Computed values

α-cristobalite SiO₂ (101) with silanol number αOH = 4.9 nm⁻² (single silanols), N atom (in C4H13MoN2; bonded to 2 C and Mo; N-C 1.46 Å, N-Mo 1.90 Å) of the adsorbed product of the step O-Mo(NMe2)3* → O-MoH(NMe2)2* + MeN=CH2 (earlier: Mo(NMe2)4 binds at O-H and loses NMe2 as HNMe2), coverage = 0.61/nm2
functional: r2SCAN ΔSCF on r2SCAN+rVV10 geometries
remark: its lab check passed, but had no case like this; not fully relaxed in its magnetic state; the product may have lower forms
core-level N 1s binding energy (from the vacuum level of the adsorbate-free surface, calibrated to one measured line): 404.12 eV